First-principles data

Compound & Symmetry & Case & Theory & Remark & Result \\
\hline
C & Fd-3m & Be on C's site next to S on C's site, charge -1, spin 1/2, about Cs symmetry, nucleus: S with 3 C at 1.70 to 1.78 Å and 1 Be at 1.76 Å, part of the defect and with the most spin & HSE06 & the isotropic part lacks core polarization & isotropic ³³S hyperfine coupling a 20.0 MHz; axial ³³S hyperfine coupling b (A∥ = a + 2b) 26.0 MHz \\
beta-silicon nitride & - & nearest-neighbor C$_{N}$–B$_{Si}$ pair, N site type: 3 × Si at mean 1.73 Å, spin polarization 1 μB at q = +1 and 0 μB at q = 0 & HSE06 & such energies were too low in their lab check & vertical emission energy if radiative (electron capture at charge +1) 3.03 eV; vertical photoionization energy (hole release from charge +1) 2.74 eV \\
Ir(111) with 8.8×10¹⁴ cm⁻² O adsorbed on the terrace & - & etch step *IrO2 + *O → IrO3(g) (the Ir is an adatom, and takes O from the terrace), 1.02 nm² surface cell & r2SCAN+rVV10 & not checked against measurements; its electronic state is in doubt & reaction energy (to the adsorbed products, before desorption) -0.10 eV; reaction energy (to the adsorbed product in its lowest form found) -0.40 eV \\
HNMe2 adsorbed on GaAs(100)-(2×2), ending in As dimers with one H each & - & 0.78 intact molecules per nm² & RPBE-D3//r2SCAN+rVV10 & not checked against measurements & adsorption energy (negative if bound) -0.46 eV \\
HfZrO$_4$ (HZO) & P2$_1$ & Pt$_{i}$, atomically ordered alloy & r2SCAN with HSE06 band edges & a lower state may be missing; spin-orbit coupling matters here, and is left out; less sure for a partly filled d or f shell; an unsure finite-size correction; the host's gap may be too narrow & transition level above valence band (+4/+2) 1.61 eV; transition level below conduction band (+4/+2) 4.10 eV \\
Ta$_2$N (ditantalum nitride) & P$\bar{3}$1m & Fe impurity, element-rich limits at μ$_i$ = μ$_i$(pure element) or where a vacancy formation energy reaches zero, other compounds neglected & RPBE on r2SCAN geometries & not checked against measurements & equilibrium activation energy of diffusion as an interstitial, from its most stable site (Ta-rich) 3.96 eV; equilibrium activation energy of diffusion as an interstitial, from its most stable site (N-rich) 5.14 eV \\
ZnO (zinc oxide) & - & nearest-neighbor V$_{O}$–In$_{Zn}$ pair, total magnetization (μB): 0 for q = +3, 1 for q = +2, metastable minimum for q = +2 & HSE06 + one-dimensional multiphonon theory & one charge is never the lowest (negative U); the pair isn't bound at some charges; one vibration describes it poorly; from an extrapolated curve; near or past the s-wave limit, so it only shows fast capture; such values missed their lab check badly, and real capture can be far faster & direct multiphonon capture cross-section at 300 K (electron capture at charge +3) 2.7e-12 cm²; direct multiphonon capture cross-section at 150 K (electron capture at charge +3) 4.2e-12 cm²; direct multiphonon capture cross-section at 450 K (electron capture at charge +3) 2.3e-12 cm²; direct multiphonon capture coefficient at 300 K (electron capture at charge +3) 6.4e-05 cm³/s; activation energy of the capture cross-section near 300 K (electron capture at charge +3) -0.01 eV \\
gas-phase dissociation VH(vinyl)3⁻ (rearranged) → VH(vinyl)2⁻ (rearranged) + C2H3 & - & - & ωB97M-V//ωB97X-D3(BJ) & not checked against measurements; unsure, as CCSD(T) disagrees & dissociation energy at 0 K 3.05 eV \\
hydroxylated α-Al$_2$O$_3$(0001), with 15.3 bridging OH per nm² & - & reaction O-TiCl3* + H2O → O-TiCl2(OH)* + HCl (co-reactant's ligand exchange; following O-H* + TiCl4 → O-TiCl3* + HCl; the grafted Ti is bonded to one O and two OH of the surface), 1.37 nm² supercell & rev-vdW-DF2//r2SCAN+rVV10 & r2SCAN+rVV10 missed its lab check on barriers & activation barrier (from the adsorbed state) 0.83 eV; transition-state energy (relative to the separated reactants) 0.08 eV; reverse barrier (from the adsorbed products) 0.44 eV; overall barrier (largest rise from any state to a later one, desorption included) 0.98 eV \\
H monomer on Zn(0001) & - & - & PBEsol & not checked against measurements & adsorption energy from the free atom (negative if bound) -1.778 eV \\
reaction HCOOH* → HCO* + OH* on Ru(0001) precovered with 1.3 hfac per nm² & - & 1.59 nm² cell, hfac: hexafluoroacetylacetonate & r2SCAN+rVV10//rev-vdW-DF2 & the same calculation in rev-vdW-DF2 missed its lab check on clean surfaces' barriers; the clean surface's cell may differ in width & energy of the transition state less that on the clean surface, both relative to the gas -0.14 eV \\
ZrSiO$_4$ (zirconium silicate) & I4$_1$/amd & S$_{O}$, chemical potentials referenced to the elemental phases & r2SCAN with HSE06 band edges & not checked against measurements & formation energy with Fermi level in mid gap 5.55 eV; most stable charge with Fermi level in mid gap 0.00 e \\
amorphous oxide with a metal composition of In:Ga:Zn = 1:2:1 & - & O atom (bonded to 3 In and 1 Ga; 3.09 Å from the defect) at an O vacancy holding one H (charge +1; as H on metal; the missing O was bonded to 1 In and 2 Zn; nearest metals Zn at 1.9 Å, In at 1.9 Å, Zn at 1.9 Å, Ga at 3.5 Å and Ga at 3.7 Å) & r2SCAN & such values missed their lab check; a learned potential made the glass; includes a lasting rearrangement of the glass & quadrupole coupling C_Q of ¹⁷O 2.41 MHz; field-gradient asymmetry η 0.64 \\
CH$_3$O(ads) → CH$_3$(ads) + O(ads) on tetragonal MoSi$_2$(110) (Mo/Si termination) & - & - & r2SCAN+rVV10//rev-vdW-DF2 & the same calculation in rev-vdW-DF2 missed its lab check & activation barrier from the adsorbed reactant 1.29 eV \\
hydroxylated anatase TiO2(001), with 4.7 terminal OH per nm² & - & surface Ti atom (bonded to 5 O, and to O of the adsorbate; 1.5 Å below the adsorbate-free surface's top heavy atom) beside adsorbed atomic O, coverage 0.78 per nm² & HSE06 ΔSCF on r2SCAN+rVV10 geometries & the real surface's full reconstruction is left out; its calibration, in a metal, may not carry over; a bond of the surface opens; less sure for a transition metal in a compound & core-level Ti 2p3/2 binding energy (from the vacuum level of the adsorbate-free surface, calibrated to one measured line) 463.37 eV \\
AlN (aluminum nitride) & - & nearest-neighbor Zn$_{Al}$–Be$_{Al}$ pair, charge +1, spin 3/2, about Cs symmetry, nucleus: N with 3 Al at 1.90 to 1.93 Å and 1 Zn at 2.11 Å, 5.29 Å from the atom with the most spin & r2SCAN on HSE06 geometries & a lower, rearranged state exists; a state with opposed spins is lower; the ground state is unsure; in a test radical the isotropic part was over 25% off the all-electron value & isotropic ¹⁴N hyperfine coupling a 9.12 MHz; axial ¹⁴N hyperfine coupling b (A∥ = a + 2b) 7.58 MHz \\